r2SCAN gives the K(i) defect in α-quartz GeO2 (remark: a lower state may be missing) a no. of unpaired e⁻ (charge +1) of 0.0 and a no. of unpaired e⁻ (charge 0) of 1.
r2SCAN gives the Y(C) defect in Si2CN4 (space group Aea2) a no. of unpaired e⁻ (charge +3) of 0.0, a no. of unpaired e⁻ (charge +2) of 1, a no. of unpaired e⁻ (charge +1) of 0.0, a no. of unpaired e⁻ (charge 0) of 1, a no. of unpaired e⁻ (charge -1) of 0.0 and a μ_Y in the PAW sphere at defect charge state q = +2 of -0.01 μ_B.
r2SCAN gives the Zr(Al) defect in ordered Ga0.75Al0.25P (space group P-43m) (alloy with ordered site occupancies) (remark: the spin is unsure) a no. of unpaired e⁻ (charge +1) of 0.0, a no. of unpaired e⁻ (charge 0) of 1, a no. of unpaired e⁻ (charge -1) of 2, a μ_Zr in the PAW sphere at defect charge state q = 0 of 0.49 μ_B and a μ_Zr in the PAW sphere at defect charge state q = -1 of 0.82 μ_B.
r2SCAN predicts that Ba on In's site in InAl7N8 (space group Cm) (an ordered alloy) (remark: the spin is unsure) has a no. of unpaired e⁻ (charge +1) of 2, a no. of unpaired e⁻ (charge 0) of 1, a no. of unpaired e⁻ (charge -1) of 0.0 and a μ_Ba in the PAW sphere at defect charge state q = +1 of 0.12 μ_B.
r2SCAN predicts that the Cd(Hf) defect in ordered Hf0.5Zr0.5O2 (space group Cmmm) has a no. of unpaired e⁻ (charge -1) of 1 and a no. of unpaired e⁻ (charge -2) of 0.0.
r2SCAN gives the Fe(Zr) defect in ordered PbZr0.5Ti0.5O3 (space group R3m) a no. of unpaired e⁻ (charge +1) of 3, a no. of unpaired e⁻ (charge -1) of 5, a no. of unpaired e⁻ (charge -2) of 4, a μ_Fe in the PAW sphere at defect charge state q = +1 of 2.42 μ_B, a μ_Fe in the PAW sphere at defect charge state q = -1 of 4.04 μ_B and a μ_Fe in the PAW sphere at defect charge state q = -2 of 3.63 μ_B.
r2SCAN gives the W(Be) defect in wurtzite BeO (remark: the spin is unsure) a no. of unpaired e⁻ (charge -3) of 1, a μ_W in the PAW sphere at defect charge state q = +3 of 0.82 μ_B, a μ_W in the PAW sphere at defect charge state q = +2 of 1.66 μ_B, a μ_W in the PAW sphere at defect charge state q = -1 of 0.74 μ_B and a μ_W in the PAW sphere at defect charge state q = -3 of 0.58 μ_B.
r2SCAN predicts that the P(O) defect in tetragonal PbTiO3 (Wyckoff position 2c, coordinated by 2 Ti at an average distance of 1.97 Å) has a no. of unpaired e⁻ (charge +7) of 0.0, a no. of unpaired e⁻ (charge +6) of 1, a no. of unpaired e⁻ (charge +5) of 0.0, a no. of unpaired e⁻ (charge -1) of 0.0 and a μ_P in the PAW sphere at defect charge state q = +6 of 0.24 μ_B.
r2SCAN gives the Fe(Zr) defect in orthorhombic PbZrO3 a no. of unpaired e⁻ (charge -4) of 4, a μ_Fe in the PAW sphere at defect charge state q = +3 of 2.42 μ_B, a μ_Fe in the PAW sphere at defect charge state q = +1 of 2.49 μ_B, a μ_Fe in the PAW sphere at defect charge state q = 0 of 3.35 μ_B, a μ_Fe in the PAW sphere at defect charge state q = -1 of 4.10 μ_B and a μ_Fe in the PAW sphere at defect charge state q = -2 of 3.63 μ_B.
r²SCAN+rVV10 gives the B(i) defect in zinc-blende CdTe (remark: the spin is unsure; a lower state may be missing) a no. of unpaired e⁻ (charge +3) of 0.0, a no. of unpaired e⁻ (charge +1) of 0.0, a no. of unpaired e⁻ (charge 0) of 1, a no. of unpaired e⁻ (charge -1) of 0.0 and a μ_B in the PAW sphere at defect charge state q = 0 of 0.14 μ_B.
r2SCAN predicts that the Si(Al) defect in ordered In0.5Al0.5P (space group P-4m2) has a no. of unpaired e⁻ (charge +1) of 0.0 and a no. of unpaired e⁻ (charge 0) of 1.
r2SCAN gives the Cu(Ga) defect in ordered Ga0.875Al0.125As (space group F-43m) (chemically ordered alloy, 4a site, 4 As neighbors, mean bond length 2.46 Å) (remark: the spin is unsure) a no. of unpaired e⁻ (charge 0) of 2, a no. of unpaired e⁻ (charge -1) of 1, a no. of unpaired e⁻ (charge -2) of 0.0, a μ_Cu in the PAW sphere at defect charge state q = 0 of 0.28 μ_B and a μ_Cu in the PAW sphere at defect charge state q = -1 of 0.18 μ_B.
r2SCAN predicts that the Pt(i) defect in zircon (ZrSiO4) (remark: the spin is unsure; a lower state may be missing) has a no. of unpaired e⁻ (charge -3) of 1, a no. of unpaired e⁻ (charge -4) of 0.0, a μ_Pt in the PAW sphere at defect charge state q = +3 of 0.56 μ_B, a μ_Pt in the PAW sphere at defect charge state q = +1 of 0.62 μ_B and a μ_Pt in the PAW sphere at defect charge state q = -3 of 0.05 μ_B.
r2SCAN gives the Au(i) defect in ordered Mg0.5Zn0.5O (space group Pmc21) (alloy with ordered site occupancies) (remark: the spin is unsure; a lower state may be missing) a no. of unpaired e⁻ (charge +2) of 1, a no. of unpaired e⁻ (charge +1) of 0.0 and a μ_Au in the PAW sphere at defect charge state q = +2 of 0.34 μ_B.
r2SCAN predicts that Ag on Al's site in Al8SbAs7 (space group F-43m) (an ordered alloy, on the 16e site with 4 As neighbours at a mean 2.48 Å) (remark: the spin is unsure) has a no. of unpaired e⁻ (charge -1) of 1 and a no. of unpaired e⁻ (charge -2) of 0.0.
r2SCAN gives the Fe(i) defect in HfO2 (space group Pca21) (remark: a lower state may be missing) a no. of unpaired e⁻ (charge +5) of 3, a no. of unpaired e⁻ (charge +4) of 2, a no. of unpaired e⁻ (charge +3) of 1, a no. of unpaired e⁻ (charge +2) of 0.0, a no. of unpaired e⁻ (charge +1) of 3 and a no. of unpaired e⁻ (charge -1) of 1.
r2SCAN predicts that the Ga(Ta) defect in ferroelectric LiTaO3 (space group R3c) has a no. of unpaired e⁻ (charge +2) of 0.0.
r2SCAN predicts that interstitial Ta in rhombohedral LaAlO3 (space group R-3c) (remark: the spin is unsure; a lower state may be missing; the guest may have taken a host atom's site) has a no. of unpaired e⁻ (charge +5) of 0.0 and a no. of unpaired e⁻ (charge +4) of 1.
r2SCAN predicts that the F(As) defect in ordered In0.25Al0.75As (space group P-43m) (alloy with ordered site occupancies) has a no. of unpaired e⁻ (charge +2) of 0.0, a no. of unpaired e⁻ (charge 0) of 0.0, a no. of unpaired e⁻ (charge -1) of 1, a no. of unpaired e⁻ (charge -2) of 0.0 and a μ_F in the PAW sphere at defect charge state q = -1 of 0.02 μ_B.
r2SCAN predicts that the Pd(i) defect in fluorite CaF2 (remark: the spin is unsure; a lower state may be missing) has a no. of unpaired e⁻ (charge +2) of 2, a no. of unpaired e⁻ (charge +1) of 1, a no. of unpaired e⁻ (charge 0) of 0.0, a no. of unpaired e⁻ (charge -2) of 0.0, a μ_Pd in the PAW sphere at defect charge state q = +2 of 1.48 μ_B and a μ_Pd in the PAW sphere at defect charge state q = +1 of 0.86 μ_B.
r2SCAN gives the Nb(Y) defect in trigonal YOF (remark: the spin is unsure) a no. of unpaired e⁻ (charge +2) of 0.0, a no. of unpaired e⁻ (charge +1) of 1, a no. of unpaired e⁻ (charge 0) of 2, a μ_Nb in the PAW sphere at defect charge state q = +1 of 0.78 μ_B and a μ_Nb in the PAW sphere at defect charge state q = 0 of 1.53 μ_B.
r²SCAN+rVV10 predicts that the Pd(i) defect in rhombohedral Bi2Se3 (remark: the spin is unsure; a lower state may be missing) has a no. of unpaired e⁻ (charge +1) of 1, a no. of unpaired e⁻ (charge 0) of 0.0 and a μ_Pd in the PAW sphere at defect charge state q = +1 of 0.45 μ_B.
r²SCAN+rVV10 gives the Bi(S) defect in 1T-HfS2 (space group P-3m1) (remark: the spin is unsure) a no. of unpaired e⁻ (charge +5) of 0.0, a no. of unpaired e⁻ (charge +4) of 1, a no. of unpaired e⁻ (charge +3) of 0.0, a no. of unpaired e⁻ (charge +1) of 2, a no. of unpaired e⁻ (charge 0) of 1 and a no. of unpaired e⁻ (charge -1) of 0.0.
r2SCAN predicts that the Zn(i) defect in ordered In0.25Al0.75P (space group P-43m) (alloy with ordered site occupancies) (remark: a lower state may be missing; the spin is unsure) has a no. of unpaired e⁻ (charge +2) of 0.0, a no. of unpaired e⁻ (charge +1) of 1, a no. of unpaired e⁻ (charge 0) of 0.0 and a μ_Zn in the PAW sphere at defect charge state q = +1 of 0.13 μ_B.
r²SCAN+rVV10 predicts that B on As's site in Al2SbAs (space group P-4m2) (an ordered alloy) has a no. of unpaired e⁻ (charge 0) of 0.0, a no. of unpaired e⁻ (charge -1) of 1 and a no. of unpaired e⁻ (charge -2) of 0.0.
r²SCAN+rVV10 predicts that the As(Cd) defect in ordered Mg0.75Cd0.25Te (space group P-43m) (alloy with ordered site occupancies) has a no. of unpaired e⁻ (charge +1) of 0.0, a no. of unpaired e⁻ (charge 0) of 1, a no. of unpaired e⁻ (charge -1) of 0.0 and a μ_As in the PAW sphere at defect charge state q = 0 of 0.32 μ_B.
r²SCAN+rVV10 gives the Mo(Sb) defect in stibnite Sb2S3 (Wyckoff position 4c, coordinated by 5 S at an average distance of 2.70 Å) (remark: the spin is unsure) a no. of unpaired e⁻ (charge +3) of 0.0, a no. of unpaired e⁻ (charge +2) of 1, a no. of unpaired e⁻ (charge +1) of 2, a no. of unpaired e⁻ (charge 0) of 3, a no. of unpaired e⁻ (charge -2) of 3 and a μ_Mo in the PAW sphere at defect charge state q = +2 of 0.93 μ_B.
r²SCAN+rVV10 predicts that the Co(i) defect in ordered AlSb0.75As0.25 (space group P-43m) (alloy with ordered site occupancies) (remark: a lower state may be missing) has a no. of unpaired e⁻ (charge +1) of 2, a no. of unpaired e⁻ (charge 0) of 3, a μ_Co in the PAW sphere at defect charge state q = +1 of 1.83 μ_B and a μ_Co in the PAW sphere at defect charge state q = 0 of 1.97 μ_B.
r²SCAN+rVV10 predicts that the Cu(Sb) defect in orthorhombic Sb2Se3 (space group Pnma) (Wyckoff position 4c, coordinated by 5 Se at an average distance of 2.84 Å) (remark: the spin is unsure; a lower state may be missing) has a no. of unpaired e⁻ (charge -4) of 0.0.